We ran GGA-PBE on MgCaF4 (Cmmm) (uniaxially strained by +1.2% along [100]) and found that its energy relative to the unstrained cell is 0.512 meV/atom and its uniaxial stress, positive in tension is 1.505 GPa.
When SnNaP (P63mc) (ε_biax = +3% in the (10-10) plane) is calculated with GGA-PBE, the energy relative to the unstrained cell is 8.770 meV/atom and the mean in-plane stress, positive in tension is 1.682 GPa.
We ran GGA-PBEsol on Cs2PtI6 (Fm-3m) (-1.2% biaxial strain in the (001) plane) and found that its energy relative to the unstrained cell is 0.678 meV/atom and its mean in-plane stress, positive in tension is -0.229 GPa.
We ran rigid-ion Morse (force field) on Ti2SrBaO6 (P4/mmm) (uniaxially strained by +2.4% along [100]) and found that its energy relative to the unstrained cell is 5.131 meV/atom and its uniaxial stress, positive in tension is 5.423 GPa.
When MoCo (R-3m) (-0.75% biaxial strain in the (0001) plane) is calculated with PET-OMat-S (machine-learned potential), the energy relative to the unstrained cell is 2.039 meV/atom and the mean in-plane stress, positive in tension is -3.371 GPa.
When CaB6 (Pm-3m) (+2.4% biaxial strain in (110), no Poisson relaxation) is calculated with HSE (remark: doubtful: it includes the strain energy of another functional's geometry), the energy relative to the unstrained cell is 14.44 meV/atom.
We ran PET-OMat-S (machine-learned potential) on a sheet of PtTiSTe3 (ε_biax = +0.75% in plane) and found that its energy relative to the unstrained cell is 0.814 meV/atom and its mean in-plane stress, positive in tension is 0.438 N/m.
We ran GFN1-xTB (tight binding) on Mo3WS8 (Pmm2) (under +5.4% shear between [100] and [010]) (remark: doubtful: it relaxed to a cell whose proportions differ from the given one's by over 8%) and found that its energy relative to the unstrained cell is 1.163 meV/atom and its shear stress is 0.338 GPa.